Computed values

[HSE06-D3(BJ)//r²SCAN+rVV10] methylated amorphous SiO2 (a model of SiOCH), with 2.8 Si-CH3 and 1.4 OH per nm², reaction OH* + BuCCH → C6H9* + H2O (BuCCH = 1-hexyne), 1.45 nm² cell (remark: not checked against measurements; one patch of a glass that a learned potential made; the slab may have a lower form): adsorbed-product state energy with respect to the isolated reactants = -0.08 eV, reaction energy between isolated reactants and isolated products = 0.14 eV, energy cost of desorbing the volatile by-product = 0.22 eV
[rev-vdW-DF2] AlCl₃ on clean Ta-terminated θ-TaN(0001), associative (non-dissociative) adsorption at 1.12 nm⁻² (remark: the surface is metastable, as it has a lower form; at best metastable, as a reacted form is lower in r2SCAN+rVV10): shortest bond from adsorbate Al to surface Ta = 2.77 Å
[LC-ωPBE-D3(BJ)/SMD//B3LYP-D4 with no outer waters and a literature proton hydration energy] acid dissociation [As(OH)₂(H₂O)]⁺ ⇌ [As(OH)₃] + H⁺ in water (remark: the same calculation in ωB97M-V/SMD missed its lab check; the method's mean absolute error on like measurements is 4.1 log units): pKa (25 °C) = -8.5
[binary-encounter-Bethe (BEB) theory on Hartree-Fock orbitals with an ωB97M-V threshold] gaseous nacnac, name: the neutral radical of the N,N'-dimethyl-2,4-pentanediiminato ligand (remark: not checked against measurements): Maxwellian-averaged ionization rate coefficient at an electron temperature of 2 eV = 5e-16 m³/s, Maxwellian-averaged ionization rate coefficient at an electron temperature of 3 eV = 3.6e-15 m³/s, Maxwellian-averaged ionization rate coefficient at an electron temperature of 5 eV = 2.4e-14 m³/s, Maxwellian-averaged ionization rate coefficient at an electron temperature of 10 eV = 1.3e-13 m³/s
[harmonic transition-state theory on RPBE//rev-vdW-DF2] the reaction CHNH* → HCN* + H* on Mo(110): log10(k1/s⁻¹), forward step, T = 200 °C = 3.6, log10(k1/s⁻¹), forward step, T = 300 °C = 5.3, log10(k1/s⁻¹), forward step, T = 400 °C = 6.5, log10 of the site-normalized backward rate constant in s⁻¹ at unit coverages, 300 °C = -1.5
[ωB97M(2)//PBE0-D3(BJ)] gas-phase reaction SiHMe(OEt)2 + HF → SiHF(OEt)2 + CH4: reaction enthalpy ΔHr at T = 298 K = -153.4 kJ mol⁻¹
[r²SCAN] zinc blende Si₀.₅Ge₀.₅, Ga_Si–V_Si pair, alloy with ordered site occupancy, spin-only moment 0 μ_B at charge state -1, 1 μ_B at charge state -2 (remark: the same atoms are lower as another defect; the spin is unsure; the pair isn't bound at some charges; such barriers missed their lab check, and real ones can be far lower): Marcus barrier for electron capture in charge state -1 = 0.15 eV, Marcus barrier for hole capture in charge state -2 = 0.78 eV
[transition-state theory on HSE06-D3(BJ)//r²SCAN+rVV10] H-terminated Si(001)-(2×1) with nonrebonded SB steps, reaction Ge2H6(g) + H* → GeH3* + GeH4(g) (exchange with a surface group; the molecule's Ge atom gives one of its own H atoms to the leaving group, and takes the surface's) at a surface Si atom at a step's edge, 4.73 nm² supercell (remark: not checked against measurements): log₁₀ of the rate of crossing the barrier from the gas, per free site, in s⁻¹, at p = 1 Torr and T = 400 °C = -5.6, log₁₀ of the rate of crossing the barrier from the gas, per free site, in s⁻¹, at p = 1 Torr and T = 600 °C = -3.5, log₁₀ of the rate of crossing the barrier from the gas, per free site, in s⁻¹, at p = 1 Torr and T = 800 °C = -2.2, log₁₀ of the rate of crossing the barrier from the gas, per free site, in s⁻¹, at p = 1 Torr and T = 1000 °C = -1.3, log10[k(400 °C)/s⁻¹], starting from the adsorbed state = 1.8, log10[k(600 °C)/s⁻¹], starting from the adsorbed state = 4.4
[ωB97M-V//ωB97X-D3(BJ)] gaseous Ru(Me-amd)⁺, triplet, cation of: (N,N'-dimethylacetamidinato)ruthenium (remark: the singlet is spin-contaminated, so the true gap is probably about twice this): singlet–triplet electronic energy gap (ES − ET) = 0.29 eV
[r²SCAN] amorphous InGaZnO4 (cooled at 3 K/ps), H atom (neighbours In at 1.77 Å (which has 5 O), In at 2.03 Å (5 O); nearest O at 2.36 and 2.52 Å) at an O vacancy holding one H (charge -1; as H on metal; the missing O was bonded to 2 In and 1 Ga; nearest metals Ga at 1.7 Å, In at 1.8 Å, In at 2.2 Å, Ga at 3.3 Å and Zn at 3.5 Å) (remark: such values missed their lab check, which had only other elements; a learned potential made the glass; it may ionize in a larger cell; metals trap two of the electrons, and in HSE06 such forms are almost never as stable as charge +1): ²H quadrupole coupling constant C_Q = 0.057 MHz, ηQ = 0.41
[RPBE//rev-vdW-DF2] formation of C₂H₂* and H* from CH₂CH* on the Mo/N-terminated β-Mo₂N(001) slab: ETS − EIS, with the adsorbed reactant as initial state = 0.37 eV
[HSE] 4H-SiC (P63mc), P on Si's site next to a vacancy of C, 4H polytype, charge +2, spin 1/2, on the quasi-cubic site of C and the quasi-cubic site of Si, about C3v symmetry, nucleus: Si with 3 C at 1.85 to 1.86 Å, 3.25 Å from the atom with the most spin, mean of 3 alike: spin density integrated over the atom's Voronoi cell = 0.079 electrons, s-projected spin magnetization within the atom's PAW sphere = 0.005 electrons, Np↑ − Np↓ in the atom's PAW sphere = 0.020 electrons, Nd↑ − Nd↓ in the atom's PAW sphere = 0.004 electrons
[GGA-PBEsol] vacancy-compensated Mg-doped Pca2₁ Hf₀.₅Zr₀.₅O₂, Mg on 3.12% of cation sites and vacancies on 1.56% of O sites, (111) film, equibiaxial strain +3%, one SQS realization, cell contents Zr₁₆Hf₁₅MgO₆₃ (remark: not checked against measurements): average clamped static dielectric constant = 30.0, static relative permittivity εr along the film normal at constant strain = 28.5, average high-frequency dielectric constant ε∞ = 5.23, long-axis (a) static dielectric constant, strain-clamped = 23.0, static dielectric constant along b at fixed strain = 33.3, static dielectric constant parallel to the polarization axis c at constant strain = 33.9
[r²SCAN+rVV10] wurtzite ZnO (101̄0) slab model (space group P63mc, 4 cation layers, no substrate), nothing adsorbed on either face (remark: not checked against measurements): interlayer spacing between cation layers 1 and 2 (numbered from the surface, averaged over both faces) = 2.697 Å, interlayer spacing between cation layers 2 and 3 (numbered from the surface, averaged over both faces) = 2.768 Å
[rev-vdW-DF2] clean (0001) facet of α-phase Al₂O₃, ordered monolayer of the alcohol C18H38O (R-OH → RO* + H*, R = octadecyl, H* on a surface anion), coverage 5.11 molecules nm⁻², 1 per surface cell: N_gauche in the tails = 0 per cell, average number of bonds to the surface = 1 per molecule, length of the bond between the molecule's oxygen atom and the surface aluminum atom = 1.71 Å
[scalar-relativistic CCSD(T)] free pair of neutral silicon and tantalum atoms, lowest electronic state found, classical scattering, repulsive part of the potential, vs. center-of-mass energy (remark: not checked against measurements; less sure, as one determinant describes the pair poorly): transport cross section at 100 eV = 3.95 Å², transport cross section at 300 eV = 2.42 Å², transport cross section at 1000 eV = 1.24 Å²
[RPBE ΔSCF on r²SCAN+rVV10 geometries] bare (0001)-oriented ruthenium surface, C atom (bonded to 3 H and Si; one of 3 alike) of intact adsorbed SiMe3F, coverage = 0.99/nm2 (remark: its lab check passed, but had no case like this; at best metastable, as a reacted form is lower): Fermi-referenced C 1s XPS binding energy calibrated to a single measured peak = 284.13 eV
[GGA-PBEsol] Σ75 (7-51)[11-2] symmetric tilt grain boundary in fcc Cu (remark: not checked against measurements): interfacial work of separation = 3.27 J/m2
[LDA on r²SCAN+rVV10 geometries] freestanding (112)-oriented tetragonal HfO₂ (P42/nmc) thin film with a thickness of 4 cation layers, Miller indices referred to a 3.6 × 3.6 × 5.2 Å cell, clean surface (remark: not checked against measurements; the film left that phase as it relaxed, and what it became depends on the search): surface excess energy per unit area relative to the parent crystal, averaged over both sides = 1.591 J/m2, energy measured from that of the bulk P21/c monoclinic structure = 1017.3 meV per cation, absolute electrostatic potential energy difference between the vacuum regions on either side of the slab = 0.00 eV
[r²SCAN] N at the coincidence interface of Ir(111) with N-terminated TiN(111), one solute atom per 1.02 nm², matched at 16:13 surface cells, rotated by 13.9°, TiN strained by 0.8% and 0.8% (remark: this method missed its lab check; an idealized interface, with no sites tried inside the TiN): Rice-Wang embrittlement energy per solute atom, signed negative for embrittlers and positive for cohesion enhancers, solute ending up on the TiN fracture surface = -0.39 eV, solute-induced change in the work of separation per unit area, with the solute left on the TiN fracture surface = -0.06 J/m2
[rev-vdW-DF2] B diffusion into the Al-terminated θ-CuAl₂(001) surface, 1.4 B atoms per nm², from the lowest-energy adsorption site to the lowest-energy subsurface site at depth ≤ 2.15 Å (remark: not checked against measurements): overall activation energy (no ZPE) = 0.97 eV, zero-point energy correction to the barrier = -0.03 eV, pre-exp. factor (300 °C) = 8.4e+12 s⁻¹
[rev-vdW-DF2//r²SCAN+rVV10] NH₂/NH-terminated a-Si₃N₄ (4.3 and 4.3 groups/nm², respectively) following N–H* + MoF₆(g) → N–MoF₅* + HF(g), reaction MoF5* + H2 → MoHF4* + HF, surface cell area 1.16 nm² (remark: not checked against measurements; its edge-sharing tetrahedra may be unusually reactive; one patch of a glass that a learned potential made; the precursor's own reaction is doubtful; the saddle may be that of another motion; the slab has a lower form): Ea from the adsorbed state = 0.95 eV, saddle-point energy relative to the isolated reactants = 0.86 eV
[PBEsol on HSE06 geometries] wurtzite GaN (P63mc), Cu on Ga's site, charge 0, spin 1, about Cs symmetry, nucleus: Ga with 4 N at 1.94 to 1.96 Å, 3.18 Å from the atom with the most spin: CQ(⁶⁹Ga) = 4.85 MHz, spin density integrated over the atom's Voronoi cell = 0.006 electrons
[r²SCAN] ceria (CeO2) (Fm-3m), Ga on Ce's site: Bader charge of the Ga atom in charge state +3 = 1.98 e, Bader charge of the Ga atom in charge state +2 = 1.98 e, Bader charge of the Ga atom in charge state +1 = 1.99 e, Bader charge of the Ga atom in charge state -1 = 1.95 e
[r²SCAN] Te-doped polar orthorhombic HfO₂ (Pca2₁) with Te on 3.12% of cation sites, fully relaxed, single Hf₃₁TeO₆₄ SQS (remark: not checked against measurements): average high-frequency dielectric constant ε∞ = 4.78
[HSE] tetragonal (P42/nmc) ZrO2 with Ta on 12.5% of the cation sites and compensating vacancies on 3.12% of the cation sites, stress-free, one quasi-random Zr27Ta4O64 cell (remark: the same calculation in r2SCAN+rVV10 missed its lab check; the tetragonal cell is distorted, and is tetragonal only on average): average clamped static dielectric constant = 37.4, lowest principal static dielectric constant at constant strain = 22.7, intermediate principal component of the static permittivity tensor (clamped) = 39.6, maximum principal value of the clamped static dielectric tensor (constant strain) = 50.0
[GGA-PBEsol] AlIr (Pm3̄m), Ti_Ir defect (remark: not checked against measurements): relative formation energy of Ti (most stable site = 0) under extreme Ir-rich conditions, at which a native defect forms at no energy cost = 2.33 eV, relative formation energy of Ti (most stable site = 0) under extreme Al-rich conditions, at which a native defect forms at no energy cost = 2.00 eV, formation energy relative to the most stable Ti site, at the midpoint of the chemical potential range = 2.17 eV
[LAK on r²SCAN geometries] amorphous In-Ga-Zn oxide (In:Ga:Zn = 1:4:1), Ga atom (neighbours O at 1.83, 1.88 and 1.95 Å; nearest metal Zn at 3.04 Å; 1.77 Å from the defect) with the most spin in its sphere at an O vacancy (charge +1; the missing O was bonded to 3 Ga; nearest metals Ga at 1.8 Å, Ga at 2.4 Å, Ga at 2.8 Å, Ga at 2.9 Å and Ga at 3.1 Å) (remark: not checked against measurements; a learned potential made the glass; the isotropic part lacks core polarization; this form is never the stable one in HSE06): isotropic component of the ⁶⁹Ga hyperfine coupling tensor = 3187 MHz, principal hyperfine parameter Aii(⁶⁹Ga), smallest by absolute value = 3101 MHz, intermediate-magnitude ⁶⁹Ga A-tensor principal component = 3103 MHz, ⁶⁹Ga hyperfine principal value (largest in magnitude) = 3358 MHz
[one-shot HSE06 on r²SCAN+rVV10 orbitals and geometries] a free-standing (001) film of 6 cation layers cut from monoclinic (P21/c) Hf0.5Zr0.5O2, Hf and Zr in alternate planes, at -3% biaxial strain, bare (remark: this method missed its lab check; the k-mesh can miss a band edge): ionisation energy I from bulk Ev at the face with higher E_vac = 8.79 eV, ionization energy (IE) from the bulk VBM to the lower of the two faces' vacuum levels = 8.68 eV
[r²SCAN] the Σ83 (735)[11-2] symmetric tilt grain boundary in fluorite NiSi2 (remark: not checked against measurements): GBE = 0.989 J/m2, areal excess volume = 0.27 Å
[ωB97M-V/SMD//B3LYP-D4 with no outer waters] aqueous conversion of [SiF4(H2O)2] (octahedral, singlet) to [SiF4] (tetrahedral, singlet), liquid water as the balancing species (remark: not checked against measurements): standard Gibbs energy difference (products − reactants) at 25 °C = 11.1 kJ mol⁻¹
[r²SCAN + Boltzmann transport with electron-phonon scattering] In₃Zr (I4/mmm) (remark: this method missed its lab check): a-axis phonon-limited resistivity at 295 K = 12.8 μΩ cm, ρph along the c axis at 295 K = 32.7 μΩ cm, electron-phonon resistivity ρe-ph at 295 K (inverse of the orientationally averaged conductivity) = 16.1 μΩ cm, electron mean free path at 295 K, ρλ/ρph = 13.7 nm